Computed values

## intermetallic V₃Mo₃Sn₂ [R32], (1+1) SL
DFT-PBEsol results
density of states within about 0.4 eV of the Fermi energy: 0.570 states/eV per atom
G_Hill: 98.74 GPa
Young's modulus (Voigt–Reuss–Hill average): 255.9 GPa
highest zone-center phonon frequency of the computed cell: 266.1 1/cm
ν_H: 0.296
polycrystalline longitudinal elastic wave velocity v_l: 6.106 km s⁻¹

## GeGaBiSe [P3m1]
rev-vdW-DF2 results
formation energy per atom: -0.2 eV/atom

## ordered Ta₀.₅Nb₀.₅Pd₃ [Pmm2], (1+1) SL
MS2 results
density of states within about 0.4 eV of the Fermi energy: 0.547 states/eV per atom

## hafnium bismuth telluride (HfBiTe), sheet, bilayer, parallel stacking, Te over Hf
HSE06+D3(BJ) results
density of states within about 0.2 eV of the Fermi energy: 0.357 states/eV per atom

## VMoGe4 [Cmme], 2 + 2 superlattice
hybrid DFT (HSE06) results
formation energy per atom: -0.2 eV/atom

## Cu3Al [Pmmn]
DFT-PBEsol results
V/N: 12 A^3/atom

## strontium nickel germanide (SrNi₂Ge) [Pmmn]
DFT (LDA) results
calculated energy gap: 0.0 eV

## intermetallic Cd₄CoCu₃ [P4/mmm]
DFT-PBEsol results
V/N: 15 A^3/atom

## copper aluminum indium bromide (Cu₂AlInBr₈) [C2], (2+2) SL
DFT (r2SCAN) results
calculated energy gap: 1.7 eV

## Li₃AgH₄S₄ [P2]
optB88-vdW results
remark: doubtful: it includes the strain energy of another functional's geometry
formation energy per atom: -0.8 eV/atom

## Sc4InGaS2 [P-3m1], 2 + 2 superlattice
SevenNet-l3i5 (machine-learned potential) results
G_Hill: 35.65 GPa
Young's modulus (Voigt–Reuss–Hill average): 94.53 GPa
ν_H: 0.326
polycrystalline longitudinal elastic wave velocity v_l: 5.590 km s⁻¹
S-wave velocity of the polycrystalline material: 2.841 km s⁻¹
θ_D from the mean sound velocity: 348.4 K

## intermetallic Cu₃Sn [P6₃/mmc]
DFT (r2SCAN) results
density of states within about 0.4 eV of the Fermi energy: 0.271 states/eV per atom

## intermetallic Nb₂Ta₂AlGa [P6̄m2], (1+1) SL
TASK results
density of states within about 0.4 eV of the Fermi energy: 0.619 states/eV per atom

## intermetallic Ti₄CrWGa₄ [P4/m]
DFT (r2SCAN) results
magnetic moment: 0.3 μ_B/atom

## HfNiGe [P-6m2]
PET-OMat-S (machine-learned potential) results
G_Hill: 70.17 GPa
Young's modulus (Voigt–Reuss–Hill average): 181.8 GPa
stiffness matrix element C11: 272.5 GPa
stiffness matrix element C12: 115.5 GPa
stiffness matrix element C13: 114.3 GPa
stiffness matrix element C33: 156.3 GPa

## Li3AgH4Se4 [P2]
hybrid DFT (HSE06) results
average electron effective mass: 0.37 m_e

## Ba₂CPNI₂ [Cm]
DD-RSH-CAM results
median optical excitation energy: 8.097 eV

## intermetallic SrCaAg [Cmcm]
MACE-MPA-0 (machine-learned potential) results
V/N: 35 A^3/atom

## HfZrCSe [P-6m2]
DFT-PBEsol results
density of states within about 0.4 eV of the Fermi energy: 0.213 states/eV per atom

## AgInSeS [Pm], (1+1) SL
MACE-MPA-0 (machine-learned potential) results
formation energy per atom: -0.4 eV/atom

## intermetallic CuNi [P3̄m1], (2+2) SL
DFT-PBEsol results
ρ: 9.368 g/cm3
mean NN distance: 2.459 Å
lattice constant a: 2.474 Å
c-axis length: 8.179 Å
average bond length from Ni to its 12 closest atoms: 2.472 Å
average bond length from Cu to its 12 closest atoms: 2.495 Å

## ZrTiSe₂S₂ [Cm], (1+1) SL
HSE06+D3(BJ) results
formation energy per atom: -1.5 eV/atom

## Ta2WAl [P4/mmm]
hybrid DFT (HSE06) results
remark: doubtful: it includes the strain energy of another functional's geometry
formation energy per atom: -0.2 eV/atom

## vanadium cobalt nickel silicide (VCoNiSi₃) [R3m]
DFT-PBEsol results
formation energy per atom: -0.5 eV/atom

## ZrNi₂SiGe [I4mm], (1+1) SL
r²SCAN-L results
density of states within about 0.4 eV of the Fermi energy: 0.624 states/eV per atom

## HfGeO4 [I41/a]
hybrid DFT (HSE06) results
calculated energy gap: 6.2 eV

## BaLa2Co [R3m]
WC results
density of states within about 0.4 eV of the Fermi energy: 1.012 states/eV per atom

## TaVSi4 [P4/mmm], 1 + 1 superlattice
RPA@r²SCAN results
formation energy per atom: -0.3 eV/atom

## tantalum sulfide (TaS₂), sheet
LDA (VWN) results
density of states within about 0.2 eV of the Fermi energy: 0.793 states/eV per atom

## hafnium zirconium iron selenide (Hf₃Zr₃FeSe₂) [P6̄2m], (1+1) SL
SCAN+rVV10 results
formation energy per atom: -0.7 eV/atom

## AgGaSeS [Pmm2], 1 + 1 superlattice
SevenNet-0+D3(BJ) (machine-learned potential) results
θ_D from the mean sound velocity: 189.3 K

## intermetallic Ir₂Rh₄Al₃Ga₃ [Pmmm], (2+2) SL
DFT-PBEsol results
V/N: 13 A^3/atom